Calculated properties

We ran r2SCAN on an O atom (bonded to 3 Ga; 3.45 Å from the defect) at interstitial H (charge -1; as H on metal; nearest metals Ga at 1.5 Å, Ga at 2.7 Å, Ga at 2.8 Å, Ga at 2.9 Å and Ga at 3.1 Å) in amorphous In-Ga-O with In:Ga = 1:5 (remark: not checked against measurements; a learned potential made the glass; usually not the lowest form at this charge; without the cell's charged background, about 0.2 eV higher per unit of positive charge; with the core hole its sign may differ) and found that its O 1s XPS binding energy shift (initial-state approximation) referenced to the mean of all O sites in the defect-free film is 0.48 eV and its change in the atom's initial-state O 1s binding energy on introducing the defect is -0.04 eV.